Computed values

| Crystal | Space group | Functional | Remark | Maximum zone-center phonon frequency (no LO-TO splitting) [cm-1] |
|---|---|---|---|---|
| Ta2Ni | Fmmm | DFT-PBEsol | without LO-TO splitting | 228 |